Computed values

| compound | case | functional | net atomic charge of yttrium in the Hirshfeld scheme [e] | amido ligand charge (Hirshfeld) [e] | q_Hirshfeld(OEt) [e] | Hirshfeld N_α − N_β for the Y atom | amido ligand spin population (Hirshfeld) | Hirshfeld spin population on each ethoxo ligand |
|---|---|---|---|---|---|---|---|---|
| gaseous Y(NH2)(OEt)2⁺ | doublet, cation of: amidodiethoxoyttrium | ωB97X-D3(BJ) | 1.09 | 0.30 | -0.20 | 0.04 | 0.95 | 0 |